Computed values

[a dielectric-dependent hybrid + spin-orbit coupling] PbGeO3/LaAl0.75Lu0.25O3 on PbGeO3(001) (remark: the hole barrier from the first layer into the second missed its lab check): hole barrier from the first layer into the second = 0.643 eV
[r2SCAN + spin-orbit coupling] NbFeCoZn (space group F-43m): magnetic anisotropy constant = 0.14 MJ/m³, magnetic anisotropy energy = 0.023 meV per magnetic atom
[r2SCAN+U] Eu3Rh8B6 (space group Fmmm): spin wave stiffness = 21 meV Å², exchange stiffness = 0.76 pJ/m
[r2SCAN + spin-orbit coupling] Zr2FeIr3Si4 (space group P-4m2): orbital moments (spins along c, Zr) = 0.007 μB
[r2SCAN shifted to the HSE06 gap] Na₃PdCr₂S₆ (space group C2/m, no. 12): direct absorption at 589 nm = 10 per μm
[r2SCAN] TaCoIrPt (space group Pmmm): field gradient Vzz (Ir) = 4.93 ×10²¹ V/m², field gradient's asymmetry (Ir) = 0.44, quadrupole coupling size (Ir) = 97.3 MHz, highest NQR line (Ir) = 50.2 MHz
[HSE06 + spin-orbit coupling] ordered Bi₂Te₁.₅Se₁.₅ (space group R3m, no. 160), hole transport: Seebeck coefficient at 600 K (doping 1e+18 per cm³) = 26 μV/K, Seebeck coefficient at 600 K (doping 1e+19 per cm³) = 161 μV/K
[r2SCAN] VIr₂Zn (space group P4/mmm, no. 123): field gradient Vzz (Ir) = 18.0 ×10²¹ V/m², field gradient's asymmetry (Ir) = 0.00
[r2SCAN + spin-orbit coupling] ScCo2Ni4 (space group I4/mmm): magnetic anisotropy constant = -0.67 MJ/m³, magnetic anisotropy energy = -0.059 meV per magnetic atom
[r2SCAN+rVV10 shifted to the HSE06 gap] RbAuBr3 (space group C2/m): refractive index at 589 nm = 1.81
[r2SCAN+U+rVV10] Ag3MnBr2Cl6 (space group P-1): formation energy = -0.71 eV per atom
[HSE06] FrZn₂F₆ (space group P3̄1m, no. 162): calculated band gap = 0.44 eV
[HSE06 + spin-orbit coupling] AgIn₂SbTe₂ (space group I4̄m2, no. 119), hole transport: highest power factor over relaxation time (with a coefficient of at least 100 microvolt per K, 300 K) = 4.8 ×10¹⁰ W/(m K² s)
[r2SCAN] CaNiBN (space group P4/nmm): lowest plasmon = 12.24 eV, width of hyperbolic range = 0.47 eV
[r2SCAN+rVV10] YAuTe₂ (space group Amm2, no. 38): field gradient Vzz (Au) = 2.19 ×10²¹ V/m², field gradient's asymmetry (Au) = 0.39, quadrupole coupling size (Au) = 29.0 MHz, highest NQR line (Au) = 14.9 MHz
[r2SCAN + spin-orbit coupling] TiNi₅Pt₆ (space group Cmmm, no. 65): orbital moments (spins along a, Ti) = -0.013 μB, orbital moments (spins along c, Ti) = -0.018 μB
[r2SCAN] BaFeCm2S5 (space group I4cm): nearest neighbours (Fe–S) = 2.24 Å, nearest neighbours (Cm–S) = 2.75 Å, nearest neighbours (Ba–S) = 3.35 Å
[r2SCAN + spin-orbit coupling] Cr2Rh9Pd (space group P4/mmm): orbital moments (spins along c, Cr) = 0.010 μB, orbital moments (spins along c, Pd) = 0.013 μB, orbital moments (spins along a, Cr) = 0.009 μB, orbital moments (spins along a, Pd) = 0.018 μB
[r2SCAN + spin-orbit coupling] K₂Cr₂SnS₆ (space group C2/m, no. 12): orbital moments (spins along [1 0 0.08], Cr) = -0.017 μB, orbital moments (spins along [0.21 0 1], Cr) = -0.017 μB
[r2SCAN] K₂NpIr₃O₁₂ (space group R3̄m, no. 166): field gradient's asymmetry (K) = 0.08, field gradient Vzz (Ir) = 30.4 ×10²¹ V/m², field gradient's asymmetry (Ir) = 0.54
[r2SCAN + spin-orbit coupling] Ti₆MoFe₅ (space group Cmmm, no. 65): orbital moments (spins along a, Mo) = 0.007 μB, orbital moments (spins along c, Mo) = 0.008 μB
[r2SCAN] HfNbIr₂ (space group P4/mmm, no. 123): field gradient Vzz (Hf) = -6.38 ×10²¹ V/m², quadrupole coupling size (Hf) = 520 MHz, highest NQR line (Hf) = 111 MHz
[r2SCAN] AuZn8Ga2 (space group C2/m), 197Au Mössbauer spectrum: quadrupole splitting (Au) = 1.07 mm/s, field gradient Vzz (Au) = 9.90 ×10²¹ V/m², field gradient's asymmetry (Au) = 0.34
[r2SCAN] MgRuIr₂Ga₄ (space group R3̄m, no. 166): field gradient Vzz (Ir) = -1.74 ×10²¹ V/m², field gradient's asymmetry (Ir) = 0.00, quadrupole coupling size (Ir) = 34.4 MHz, highest NQR line (Ir) = 17.2 MHz